Formula, Symmetry, System, Theory, Result
GaY6Te5, C2/m, -, DFT-LDA, density of states within about 0.4 eV of the Fermi level 0.440 states/eV per atom
PbZnSe2, P4/mmm, -, TASK, density of states within about 0.4 eV of the Fermi level 0.150 states/eV per atom
Sc4C2SbP, P-6m2, "neutral Sb_P defect, 32 atoms per supercell", HSE06 hybrid DFT, density of states within about 0.4 eV of the Fermi level 0.187 states/eV per atom
CsCl-type MnNi, -, "Ge_Mn defect, 1 of 16 replaced", r2SCAN meta-GGA, density of states within about 0.4 eV of the Fermi level 0.519 states/eV per atom; spin polarisation near the Fermi level -41.77 %; net spin moment of the cell 72.17 μB; largest spin moment on one atom 3.879 μB
Mn2Fe4PdPtCo4, C2/m, -, r2SCAN meta-GGA, density of states within about 0.4 eV of the Fermi level 0.502 states/eV per atom; spin polarisation near the Fermi level -45.97 %; largest spin moment on one atom 3.824 μB; energy of mixing from MnFe2PtCo2 and MnFe2PdCo2 in the Cmmm structure -2.858 meV/atom
ordered PtS0.25SeTe0.75, Pm, -, r2SCAN meta-GGA, density of states within about 0.4 eV of the Fermi level 0.302 states/eV per atom
AuPd14Zr, P4/mmm, "neutral O_i defect, 32 atoms per supercell", TM, density of states within about 0.4 eV of the Fermi level 1.150 states/eV per atom
ordered CoNiGe1.5Si2.5, Cm, "Fe_Co defect (next to 4 Ge and 4 Si), 16.7% Fe-doped", optB88-vdW, density of states within about 0.4 eV of the Fermi level 0.282 states/eV per atom
Heusler InAu2Zr, Fm-3m, -, N12, density of states within about 0.4 eV of the Fermi level 0.385 states/eV per atom
gamma AlTi, -, "As_Al defect, 12.5% As-doped", r2SCAN meta-GGA, density of states within about 0.4 eV of the Fermi level 0.700 states/eV per atom
Nb2VAu2, I4/mmm, "neutral Nb-on-Au antisite, 25-atom cell", DFT (PBEsol), density of states within about 0.4 eV of the Fermi level 0.815 states/eV per atom
Sc6Ge2PTe3, C2/m, -, r²SCAN+SOC, density of states within about 0.4 eV of the Fermi level 0.275 states/eV per atom
SnRu2U2, P4/mbm, "Pb_Sn defect, 1 of 6 replaced", DFT (PBEsol), density of states within about 0.4 eV of the Fermi level 1.996 states/eV per atom
Al3Ag2La2, C2/m, -, DFT-LDA, density of states within about 0.4 eV of the Fermi level 0.634 states/eV per atom
TaSn3SSe7, Pm, -, BEEF-vdW, density of states within about 0.4 eV of the Fermi level 0.213 states/eV per atom
ordered Hf0.5Ti0.5SSe, P2/m, "Al_Ti defect, 1 of 4 replaced", r²SCAN+D3(BJ), density of states within about 0.4 eV of the Fermi level 0.210 states/eV per atom
Al2CuAg2, R-3m, "neutral Al_Ag defect, 35 atoms per supercell", HSE06 hybrid DFT, density of states within about 0.4 eV of the Fermi level 0.254 states/eV per atom
La6PtSe3S2, P-1, -, r2SCAN meta-GGA, density of states within about 0.4 eV of the Fermi level 0.588 states/eV per atom
Sn2CuRhBa, F222, -, SG4, density of states within about 0.4 eV of the Fermi level 0.698 states/eV per atom
Ti2CaO4, Cmcm, "P_O defect (next to 2 Ca and 3 Ti), 1 of 24 replaced", DFT (PBEsol), density of states within about 0.4 eV of the Fermi level 0.421 states/eV per atom
YFe6Ga6, Immm, "neutral Ga vacancy (site 3 of 3), 26-atom cell", MS0, density of states within about 0.4 eV of the Fermi level 0.424 states/eV per atom; spin polarisation near the Fermi level -16.46 %; net spin moment of the cell 22.75 μB; largest spin moment on one atom 2.073 μB
Ga9Ag2Mg3, C2/m, "Pb_Ag defect, 1 of 4 replaced", PBEsol+D3(BJ), density of states within about 0.4 eV of the Fermi level 0.345 states/eV per atom
NbTa8, I4/mmm, -, r2SCAN meta-GGA, density of states within about 0.4 eV of the Fermi level 1.293 states/eV per atom
InCuCo, Cmcm, "Pt_Co defect, 1 of 8 replaced", HSE06 hybrid DFT, density of states within about 0.4 eV of the Fermi level 0.278 states/eV per atom; spin polarisation near the Fermi level -1.20 %; net spin moment of the cell 1.966 μB; largest spin moment on one atom 1.994 μB